Calculated properties

H-phase Ti<sub>2</sub>AlC (0001); r²SCAN; adsorption energy of whole H2O in r2SCAN: -0.56 eV
rhombohedral Sb (11-20); r²SCAN; adsorption energy of whole H2O in r2SCAN: -0.16 eV
Hf<sub>5</sub>ZrN<sub>5</sub> (010) (C2/m); r²SCAN; adsorption energy of whole H2O in r2SCAN: -0.83 eV
UAu<sub>4</sub> (110) (I4/m); r²SCAN; adsorption energy of whole H2O in r2SCAN: -0.65 eV
Sc<sub>3</sub>AsTe<sub>3</sub> (001) (P2<sub>1</sub>/m); r²SCAN; adsorption energy of whole H2O in r2SCAN: -0.88 eV
Ti<sub>3</sub>Rh<sub>5</sub> (201) (Pbam); r²SCAN; adsorption energy of whole H2O in r2SCAN: -1.01 eV
VFe<sub>2</sub>B<sub>4</sub> (001) (Immm); r²SCAN; adsorption energy of whole H2O in r2SCAN: -0.56 eV
Y<sub>4</sub>Cu<sub>2</sub>AuSb<sub>8</sub> (001) (P-4m2); r²SCAN; adsorption energy of whole H2O in r2SCAN: -0.84 eV
Y<sub>3</sub>MgZn<sub>4</sub> (01-18) (R-3m); r²SCAN; adsorption energy of whole H2O in r2SCAN: -0.98 eV
ordered Hf<sub>0.8</sub>Zr<sub>0.2</sub>N (001) (I4/m); r²SCAN; adsorption energy of whole H2O in r2SCAN: -0.78 eV
BaPtGaSn2 (I4mm), (112) surface; r²SCAN; adsorption energy of whole H2O in r2SCAN: -0.59 eV
Fe13Co3 (P4/mmm), (110) surface; r²SCAN; adsorption energy of whole H2O in r2SCAN: -0.51 eV
Ta4GeB (P4/nbm), (001) surface; r²SCAN; adsorption energy of whole H2O in r2SCAN: -0.73 eV
VO (010) (Pmmn); r²SCAN; adsorption energy of whole H2O in r2SCAN: -0.75 eV
TiGeSi (131) (Cmcm); r²SCAN; adsorption energy of whole H2O in r2SCAN: -0.87 eV
Hf<sub>4</sub>N<sub>3</sub> (10-11) (R3m); r²SCAN; adsorption energy of whole H2O in r2SCAN: -1.17 eV
Li<sub>3</sub>Zn<sub>2</sub>Ga<sub>9</sub> (001) (Immm); r²SCAN; adsorption energy of whole H2O in r2SCAN: -0.71 eV
Hf<sub>3</sub>Ge<sub>2</sub> (211) (P4/mbm); r²SCAN; adsorption energy of whole H2O in r2SCAN: -1.39 eV
Hf5Zr3N2 (C2/m), (001) surface; r²SCAN; adsorption energy of whole H2O in r2SCAN: -0.93 eV
Ti<sub>2</sub>NbTl (001) (Cmcm); r²SCAN; adsorption energy of whole H2O in r2SCAN: -0.90 eV
Ti<sub>2</sub>TaC<sub>3</sub> (130) (Immm); r²SCAN; adsorption energy of whole H2O in r2SCAN: -0.66 eV
Zr<sub>3</sub>GaC (010) (Cmcm); r²SCAN; adsorption energy of whole H2O in r2SCAN: -1.07 eV
Hf<sub>2</sub>Ti<sub>2</sub>C<sub>3</sub> (31-1) (C2/m); r²SCAN; adsorption energy of whole H2O in r2SCAN: -0.80 eV
Ti<sub>2</sub>P (10-10) (P-62m); r²SCAN; adsorption energy of whole H2O in r2SCAN: -0.97 eV
Hf2Ti3N4 (P-3m1), (10-13) surface; r²SCAN; adsorption energy of whole H2O in r2SCAN: -0.78 eV
Ti<sub>4</sub>Fe (110) (I4/m); r²SCAN; adsorption energy of whole H2O in r2SCAN: -0.92 eV
GdIr (010) (Cmcm); r²SCAN; adsorption energy of whole H2O in r2SCAN: -0.86 eV
Sc<sub>2</sub>FeIr<sub>5</sub>B<sub>2</sub> (110) (P4/mbm); r²SCAN; adsorption energy of whole H2O in r2SCAN: -1.17 eV
NiAs-type CuSn (11-22); r²SCAN; adsorption energy of whole H2O in r2SCAN: -0.35 eV
AgAuTe<sub>4</sub> (010) (P2/c); r²SCAN; adsorption energy of whole H2O in r2SCAN: -0.26 eV
In<sub>3</sub>TeS<sub>3</sub> (100) (I-43m); r²SCAN; adsorption energy of whole H2O in r2SCAN: -0.49 eV
PdTl (P63/mmc), (11-20) surface; r²SCAN; adsorption energy of whole H2O in r2SCAN: -0.40 eV